crystal; space group; system; method; result
V2Ni3; Cmcm; -; MACE-MPA-0 (machine-learned potential); "G_VRH 70.11 GPa; isotropic Young's modulus in the Voigt–Reuss–Hill (VRH) scheme 186.2 GPa; VRH Poisson's ratio 0.328; aggregate compressional wave velocity V_P 5.902 km/s; transverse elastic wave velocity in the polycrystal 2.989 km/s; elastic-constant Debye temperature T_D 438.6 K"
full-Heusler HfNi2Sn; Fm-3m; (110) surface, t_film = 6.6 Å; r2SCAN+rVV10; workfunction 4.31 eV